Simulation summary

We ran r²SCAN on Mn₃Na₄S₈Ta in R3̄m and found that its magnetic moment at the Ta site is 0.07 Bohr magnetons.